Task: estimate the HSE06 result for Lu on Hf's site next to S on O's site in monoclinic HfO2 (P21/c) (remark: a level of Lu_Hf–S_O may be missing).
Answer: binding energy (positive if they attract) (Lu_Hf(-1) + S_O(+4) → Lu_Hf–S_O(+3)) 1.24 eV, binding energy (positive if they attract) (Lu_Hf(-1) + S_O(+2) → Lu_Hf–S_O(+1)) 0.76 eV and binding energy (positive if they attract) (Lu_Hf(-1) + S_O(0) → Lu_Hf–S_O(-1)) 0.19 eV